[SevenNet-0 (machine-learned potential)] Hf4CN3 [C2/m]: bulk modulus = 255 GPa
[revPBE+D3(BJ)] selenium disulfide [C2] (remark: doubtful: it relaxed to a cell whose proportions differ from the given one's by over 8%): bulk modulus = 26 GPa
[PBEsol] CdZn3S2Se2 [P3m1]: bulk modulus = 65 GPa
[PET-MAD-S 1.6+D3(BJ) (machine-learned potential)] BiIn2SbTe6 [Cm]: bulk modulus = 32 GPa
[SevenNet-l3i5 (machine-learned potential)] Co3Ni3Sn4Te2S2 [Cm] (remark: doubtful: it relaxed to a cell whose proportions differ from the given one's by over 8%): bulk modulus = 57 GPa
[PET-OMat-S (machine-learned potential)] ordered MnGa0.5Al0.5 [Pmmm]: bulk modulus = 125 GPa
[GFN1-xTB (tight binding)] ordered GaP0.5As0.5 [Pmn21]: bulk modulus = 62 GPa
[LDA] PbSnSSe [R3m]: bulk modulus = 62 GPa